monoclinic Ru-Co-Ni compound RuCo₂Ni in No. 8, at 8 GPa / MACE-MPA-0 (machine-learned potential) / V/N 11.4 Å³ per atom